| compound | symmetry | case | theory | remark | result |
|---|---|---|---|---|---|
| PdPt3Se8 (palladium platinum selenide) | R-3 | - | DFT-r2SCAN | - | bulk modulus 112 GPa |
| TaWN (tantalum tungsten nitride) | P4/nmm | antimony incorporated on the tantalum sublattice, 1/8 substitution | WC | doubtful: it includes the strain energy of another functional's geometry | substitution energy 5.34 eV |
| AsNb3Te3 | P6_3/m | lead incorporated on the arsenic sublattice, 1/6 substitution | DFT-PBEsol | - | density of states within about 0.4 eV of the Fermi level 0.444 states/eV per atom |
| Ca-Ag-Bi compound CaAgBi | P6_3mc | (10-10) face, film thickness 12.5 Å | DFT-PBEsol | - | ionization energy 4.11 eV |